formula; symmetry; method; Fermi-level density of states [per eV per atom]
Y2CuGa2; P4/mbm; r²SCAN; 0.62
Y3Zn2In3; Cmcm; r²SCAN; 0.42
BaCoRhAs2; I-4m2; r²SCAN; 0.51
Ti8GaSi2; C2/m; r²SCAN; 0.60
MoBe22; Fd-3m; r²SCAN; 0.15
CaMg3Au2; Pmc2_1; r²SCAN; 0.40
Ti20Al3Si9; Pm; r²SCAN; 0.53
Mg3AuGa3Ge2; P-62m; r²SCAN; 0.23
CrFe2Pd6; Fmmm; r²SCAN; 0.60
WCo2Rh; Amm2; r²SCAN; 0.51
Sc5MgAl4; P4/mmm; r²SCAN; 0.48
Fe6Ni5Pd; Cmmm; r²SCAN; 0.60
Sr2CaScSe4; P2/m; r2SCAN+rVV10; 0.31
La3RuTl; P6_3/m; r²SCAN; 0.37
Cs3RbTl2F9; P-3m1; r²SCAN; 0.12
LiPd2In; I4/mmm; r²SCAN; 0.23
La2Ag2In3; Cmcm; r²SCAN; 0.87
Sc2GaAl; Pmma; r²SCAN; 0.39
Sr4CrNb3O12; Im-3m; r2SCAN+U; 0.19
MgRuB; Cmcm; r²SCAN; 0.31
RbAgPuSeS2; P2_1/m; r2SCAN+rVV10; 0.33
ordered SrMg0.5Zn1.5; Imm2; r²SCAN; 0.72
MnRuSi2; Pmma; r²SCAN; 0.41
SrMgIn2Ga2; P-3m1; r²SCAN; 0.43